Calculated properties

| Compound | Theory | Remark | Thermochemical threshold energy at 0 K [eV] |
|---|---|---|---|
| gas-phase DEA channel GeH₃(NiPr₂) + e⁻ → GeH₃ + NiPr₂⁻ | r²SCAN-D4//ωB97X-D3(BJ) | not checked against measurements | 1.96 |